DFT results

According to r²SCAN+rVV10, the reaction GaCl3 → GaCl2* + Cl* at a full inhibitor layer of (dimethylamino)trimethylsilane (bound by SiMe3(NMe2) + H* → SiC3H9* + C2H7N; 2.5 per nm²) on amorphous HfO2 with 6.7×10¹⁴ OH/cm² (1.19 nm² supercell) (remark: one patch of a glass that a learned potential made) has a transition-state Ga–O distance (reacting atoms) of 1.88 Å, a transition-state Cl–Hf distance (reacting atoms) of 2.79 Å and a transition-state Ga–Cl distance (reacting atoms) of 3.05 Å.